{"formula": "gas-phase ion-pair formation e⁻ + Ru(MeCp)2 → Ru(MeCp)⁺ + MeCp⁻ + e⁻", "xc": "PBE0-D3(BJ)//ωB97X-D3(BJ)", "remark": "not checked against measurements", "thermochemical onset at 0 K [eV]": 9.82}